Q: What does LDA give for polar orthorhombic (Pca21) HfO2 with Er on 6.25% of the cation sites and compensating vacancies on 1.56% of the O sites ((111) film at -2% biaxial strain, one quasi-random Hf30Er2O63 cell, uniform polarization reversal with oxygen crossing the cation planes, through Pbcm) (remark: not checked against measurements)?
A: The polarization reversal barrier is 149.6 meV per formula unit, the ΔE between final and initial polarization states, E_final − E_initial, with dopants kept on their original sites is 8.4 meV per formula unit and the half the switched polarization along c is 66.0 μC cm⁻².

Q: What does LDA give for the polar Pca2₁ phase of HfO2 with 6.25 cat.% Si and 6.25 cat.% Sn (stress-free, one quasi-random Hf28Si2Sn2O64 cell, uniform polarization reversal with the polar and spacer layers swapping roles) (remark: not checked against measurements; the polar phase is strongly distorted; the band's highest image may be no saddle)?
A: The polarization reversal barrier is 46.2 meV per formula unit.

Q: What does LDA give for wurtzite GaN co-doped with Mg (37.5% of cation sites) and W (12.5% of cation sites) (stress-free, one quasi-random Ga24Mg18W6N48 cell, lowest unconstrained path found for polarization reversal in 48 formula units) (remark: not checked against measurements)?
A: The polarization reversal barrier is 60.8 meV per formula unit.

Task: estimate the r2SCAN+rVV10 result for Nd-doped polar orthorhombic HfO2 (Pca2₁) with Nd on 6.25% of cation sites and charge-compensating vacancies on 1.56% of O sites ((111) film at -2% biaxial strain, one quasi-random Hf30Nd2O63 cell, uniform polarization reversal with the polar and spacer layers swapping roles) (remark: not checked against measurements).
Answer: polarization reversal barrier 64.8 meV per formula unit, ΔE between final and initial polarization states, E_final − E_initial, with dopants kept on their original sites 25.6 meV per formula unit, half the switched polarization along c 52.0 μC cm⁻² and spontaneous polarization Ps perpendicular to the film plane 31.1 μC cm⁻²

Q: What does r²SCAN give for polar o-ZrO2 co-doped with cation-site Sc (3.12%) and anion-site Cl (1.56%) (stress-free, one quasi-random Zr31ScO63Cl cell, uniform polarization reversal with the polar and spacer layers swapping roles) (remark: not checked against measurements; another path to the same state is lower)?
A: The polarization reversal barrier is 66.3 meV per formula unit.

Q: What does r2SCAN+rVV10 give for Zn-doped polar orthorhombic ZrO2 (Pca2₁) with Zn on 3.12% of cation sites and charge-compensating vacancies on 1.56% of O sites ((001) film at +2% biaxial strain, one quasi-random Zr31ZnO63 cell, uniform polarization reversal through the tetragonal structure) (remark: not checked against measurements; the path passes a structure below both polar states; the tetragonal structure is no minimum here, so the path may pass by others)?
A: The polarization reversal barrier is 28.5 meV per formula unit.

Task: estimate the LDA result for wurtzite ZnO co-doped with Na (8.33% of cation sites) and Y (8.33% of cation sites) (stress-free, one quasi-random Zn40Na4Y4O48 cell, uniform polarization reversal through the layered hexagonal structure) (remark: not checked against measurements).
Answer: polarization reversal barrier 71.6 meV per formula unit, ΔE between final and initial polarization states, E_final − E_initial, with dopants kept on their original sites 1.7 meV per formula unit and half the switched polarization along c 75.8 μC cm⁻²

Task: estimate the LDA result for wurtzite AlN with Be on 12.5% of the cation sites and Ge on 12.5% of the cation sites (stress-free, one quasi-random Al36Be6Ge6N48 cell, lowest unconstrained path found for polarization reversal in 48 formula units) (remark: not checked against measurements).
Answer: polarization reversal barrier 83.5 meV per formula unit

Q: What does PBEsol give for Cr-doped polar orthorhombic Hf0.5Zr0.5O2 (Pca2₁) with Cr on 12.5% of cation sites and charge-compensating vacancies on 3.12% of O sites (stress-free, one quasi-random Hf14Zr14Cr4O62 cell, uniform polarization reversal with oxygen crossing the cation planes, through Pbcm) (remark: not checked against measurements)?
A: The polarization reversal barrier is 176.3 meV per formula unit, the ΔE between final and initial polarization states, E_final − E_initial, with dopants kept on their original sites is 22.5 meV per formula unit and the half the switched polarization along c is 78.0 μC cm⁻².

Q: What does HSE06 on r2SCAN+rVV10 geometries give for polar orthorhombic (Pca21) Hf0.5Zr0.5O2 with Ga on 12.5% of the cation sites and compensating vacancies on 3.12% of the O sites ((001) film at -2% biaxial strain, one quasi-random Hf14Zr14Ga4O62 cell, uniform polarization reversal with oxygen crossing the cation planes, through Pbcm) (remark: not checked against measurements; includes an atom's hop to another site)?
A: The polarization reversal barrier is 135.8 meV per formula unit.

Task: estimate the LDA result for wurtzite AlN co-doped with Ca (16.7% of cation sites) and Hf (16.7% of cation sites) ((0001) film at +2% biaxial strain, one quasi-random Al32Ca8Hf8N48 cell, uniform polarization reversal through the layered hexagonal structure) (remark: not checked against measurements).
Answer: polarization reversal barrier 157.0 meV per formula unit, ΔE between final and initial polarization states, E_final − E_initial, with dopants kept on their original sites -17.7 meV per formula unit and half the switched polarization along c 99.4 μC cm⁻²

Q: What does r2SCAN+rVV10 give for wurtzite AlN with Fe on 16.7% of the cation sites (stress-free, one quasi-random Al40Fe8N48 cell, lowest unconstrained path found for polarization reversal in 48 formula units) (remark: not checked against measurements; an electronic state is unsure)?
A: The polarization reversal barrier is 86.9 meV per formula unit.